First-principles data

Within RPBE//rev-vdW-DF2, C adatom on Si-terminated TaSi₂(101̄2) (remark: the same calculation in rev-vdW-DF2 missed its lab check; the surface itself rearranges) is found to have a ΔE_form (ref. CH₄(g) and H₂(g)) of 2.26 eV.

Within PBEsol, Au (space group Fm-3m) (in shear on (001) along [100], other stresses relaxed) (remark: so low a stress is rough, and there may be a later peak) is found to have a shear stress based on instantaneous area at a shear strain γ of 8.8% of 1.25 GPa and a shear stress based on instantaneous area at a shear strain γ of 10.5% of 1.08 GPa.